an O vacancy in amorphous In-Zn oxide (In:Zn = 1:2), 156-atom sample no. 1
functional: HSE06 (relaxed in HSE06)
remark: a learned potential made the glass; not checked against measurements; the RPA puts such levels lower in energy
transition level below conduction band (+2/0, between each charge's most stable site): -0.46 eV

splitting of HCOOH* into co-products HCO* and OH* on the (111) face of rhodium
functional: rev-vdW-DF2
C-O distance in the transition state (breaking bond): 2.03 Å
magnitude of the transition state's imaginary frequency (rigid slab): 250 cm-1
net Bader charge on the adsorbate in the transition state: -0.56 e
zero-point correction to the forward barrier: -0.06 eV

bare Si(100), with buckled dimers (p(2×2)), Hf atom (in Cl3Hf; bonded to 3 Cl, and to 2 Si of the surface) of the adsorbed product of the step HfCl4 → HfCl3* + Cl*, coverage 0.85 per nm²
functional: r2SCAN ΔSCF on r2SCAN+rVV10 geometries
remark: not checked against measurements; the product may have lower forms; less sure for a transition metal in a compound
initial-state part of the Hf 4f7/2 shift (relative to Hf bonded to 4 Cl in gaseous HfCl4): -0.57 eV

amorphous SiO2 surface bearing 4.1 OH groups per nm², reaction O-H* + Mo(NMe2)4 → O-Mo(NMe2)3* + HNMe2 (Mo(NMe2)4 = tetrakis(dimethylamido)molybdenum) at a full inhibitor layer of acetic acid (bound by AcOH + OH* → C2H3O2* + H2O; 3.4 per nm²), 1.45 nm² periodic slab, gas held at 10 Pa
functional: transition-state theory on HSE06-D3(BJ)//r2SCAN+rVV10
remark: not checked against measurements; from a constrained structure, not a true saddle; one patch of a glass that a learned potential made; the slab has a lower form; with estimated vibrations
log10 of the net rate per site in s⁻¹, ignoring competing reactions (150 °C): -13.4
log10 of the net rate per site in s⁻¹, ignoring competing reactions (250 °C): -11.8
log10 of the net rate per site in s⁻¹, ignoring competing reactions (350 °C): -10.6

bare monoclinic ZrO2(-111), reaction Zr(acac)* + Hacac(g) → Zr(acac)2* + H* (on O) at a top Zr atom (originally bonded to 6 O), 1.33 nm² cell
functional: HSE06-D3(BJ)//r2SCAN+rVV10
remark: not checked against measurements; a state may be metastable; crowded by its periodic images
reaction energy of the ligand's uptake: -2.27 eV

Ru (Fm-3m), Mo on Ru's site at the intrinsic stacking fault on (111)
functional: PBEsol on rescaled r2SCAN geometries (VASP)
remark: not checked against measurements
segregation energy (on the site nearest the fault plane, negative if bound): -0.010 eV
segregation energy (on the lowest site near the fault, negative if bound): -0.013 eV

substitutional Li on the Zn site at the 180° domain wall lying in the (11-20) plane of wurtzite ZnO, armchair inversion domain boundary, defect charge state -1, one defect per 116 Å² of wall area, wall kept planar as it moves
functional: PBEsol on r2SCAN+rVV10 geometries
remark: not checked against measurements; uncorrected for its images' field, which can attract the wall
barrier for the wall to step through the defect (easier direction): 0.932 eV
barrier for the wall to step through the defect (harder direction): 0.932 eV
highest overall climb for the wall to pass the defect (easier direction): 0.972 eV
highest overall climb for the wall to pass the defect (harder direction): 0.972 eV

monatomic O adsorbed on the (100) face of germanium (2×1 reconstruction, one OH and one H per surface dimer, every OH along the same edge of the dimer row), 0.78 adsorbates per nm²
functional: ωB97M-V//r2SCAN+rVV10
remark: not checked against measurements; a bond of the surface opens
adsorption energy (negative if bound): -5.54 eV
adsorption energy (against half a free O2 molecule): -2.86 eV